Simulation summary

We ran PBE0-D3(BJ)//ωB97X-D3(BJ) on the POF2 + F⁻ channel of DEA to gaseous POF3 (remark: not checked against measurements) and found that its thermodynamic energy threshold E_thr at 0 K is 2.62 eV.
When the gas-phase ion-pair formation e⁻ + TiCl(NMe2) → Ti(NMe2)⁺ + Cl⁻ + e⁻ is calculated with B2GP-PLYP-D3(BJ)//ωB97X-D3(BJ) (remark: not checked against measurements; an electronic state is unsure), the thermodynamic energy threshold E_thr at 0 K is 7.55 eV.
We ran B2GP-PLYP-D3(BJ)//ωB97X-D3(BJ) on the RuO2 + Br⁺ + 2e⁻ channel in the electron ionization of gas-phase RuO2Br (remark: not checked against measurements) and found that its thermodynamic energy threshold E_thr at 0 K is 14.66 eV.
When the band of the umbrella of CH3 bonded to N (mixed with the antisymmetric deformation of CH3 bonded to N; 2 modes per cell) at the reacting site before the step NMe2* + H* → HNMe2 (earlier: HNMe2 dissociates at a bond to H) on clean Ru(0001) surface (1.0 nm² cell) is calculated with DFT-PBEsol (remark: not checked against measurements), the absolute IR intensity A per cell (E-field perpendicular to the surface) is 5.7 km/mol.